Simulation summary

## the gas-phase ligand exchange AlH(CH3CH(CH3)O)(CH3) + AlH3 → AlH2(CH3CH(CH3)O) + AlH2(CH3)
collision theory for hard spheres 5 Å across results
remark: not checked against measurements; no saddle was found, and the real rate may be far lower; the pair may be trapped as a complex
log10 of an upper limit on the rate constant (cm³ molecule⁻¹ s⁻¹) at 100 °C in the high-pressure limit: -9.4
log10 of an upper limit on the rate constant (cm³ molecule⁻¹ s⁻¹) at 200 °C in the high-pressure limit: -9.3
log10 of an upper limit on the rate constant (cm³ molecule⁻¹ s⁻¹) at 300 °C in the high-pressure limit: -9.3
log10 of an upper limit on the rate constant (cm³ molecule⁻¹ s⁻¹) at 400 °C in the high-pressure limit: -9.2

## aluminum nitride, complex formed by a vacant Al site and a substitutional Zr impurity at the Al site, charge +1, spin 3/2, about Cs symmetry, nucleus: Zr with 5 N at 1.96 to 2.93 Å, part of the defect, 4.45 Å from the atom with the most spin
hybrid DFT (HSE06) results
remark: the ground state is unsure
quadrupolar coupling constant of ⁹¹Zr: -29.8 MHz
nuclear quadrupole coupling asymmetry η: 0.47
Voronoi spin population of the atom: -0.007 electrons
net s-electron spin within the atom's projector augmented-wave sphere: -0.001 electrons
integrated d spin density inside the atomic PAW sphere: -0.005 electrons

## non-crystalline InGaZnO₄ formed by cooling at 3 kelvin per picosecond, O atom (neighbours Ga at 1.84 Å (which has 4 O), In at 2.16 Å (4 O), In at 2.19 Å (6 O), In at 2.44 Å (6 O); 2.66 Å from the defect) at an O vacancy (charge +2; the missing O was bonded to 2 In, 1 Ga and 1 Zn; nearest metals Zn at 2.3 Å, Ga at 2.3 Å, In at 2.4 Å, In at 2.4 Å and Zn at 3.7 Å), convolved with a 1 eV broadening function, energies calibrated on the observed peak of ZnO
r2SCAN with half a core hole results
remark: such values missed their lab check; a learned potential made the glass
O K-edge onset energy (σ = 0.25 Mb): 532.03 eV
O K-edge XAS centroid (528–548 eV): 538.82 eV
E_peak (O K-edge XAS, peak 1 of 3): 534.2 eV
position of the 2nd of 3 oxygen K-edge absorption peaks: 537.4 eV
O K-edge absorption peak energy (3rd of 3 peaks): 544.8 eV

## rhombohedral lanthanum aluminum oxide in R3̄c, complex formed by a substitutional N impurity at the O site and a substitutional N impurity at the O site, charge +3, C1 symmetry, local vibrational mode: the only one, mainly a stretch of N-N
RPBE at r2SCAN's lattice results
remark: its lab check passed, but had no case like this
ν_harm: 1768 cm⁻¹

## α-cristobalite SiO₂(101) terminated by 4.9 non-geminal single silanol groups per nm², reaction O-Mn(EtCp)* + NH3 → O-Mn(NH2)* + EtCpH (co-reactant's ligand exchange; following O-H* + Mn(EtCp)2 → O-Mn(EtCp)* + EtCpH; the grafted Mn is bonded to one O and one OH of the surface), cell cross-section 1.63 nm² parallel to the surface
rev-vdW-DF2//r2SCAN+rVV10 results
remark: not checked against measurements; other bonds change too
net reaction energy including product desorption, from separated reactants to separated products: -0.18 eV
product-complex energy relative to the separated reactants (products adsorbed, not yet desorbed): -1.02 eV
desorption energy of the gaseous product: 0.84 eV

## BiSbTe3 in P2/m, Zr on Sb's site, an ordered alloy
r2SCAN+rVV10 with HSE06 band edges + a hydrogenic model with r2SCAN's band mass results
remark: an unsure finite-size correction; spin-orbit coupling matters here, and is left out; less sure for a partly filled d or f shell; this method missed its lab check
ε(0/1+) − E_v: 0.60 eV
E_c − ε(0/1+): 0.00 eV

## amorphous In-Ga-Zn-O (In:Ga:Zn = 1:2:1), In atom (bonded to 6 O; 3.90 Å from the defect) at an O vacancy (charge 0; the missing O was bonded to 1 In and 2 Ga; nearest metals Ga at 1.5 Å, Ga at 1.6 Å, In at 2.3 Å, Zn at 2.9 Å and Zn at 2.9 Å)
LAK on r2SCAN geometries results
remark: such values missed their lab check, which had only other elements; a learned potential made the glass
¹¹⁵In C_Q: 123 MHz

## otherwise H-covered Si(110), band of the antisymmetric Si-H stretch of SiH3 bonded to Si (one mode per cell) at the reacting site after the step Si2H6(g) → SiH3* + SiH3* (at two bonded surface atoms (bare Si and bare Ge)), 1.3 nm² cell
DFT-PBEsol results
remark: not checked against measurements; the product may have lower forms; rough, from few k-points
IR intensity per cell summed over both in-plane directions: 68 km/mol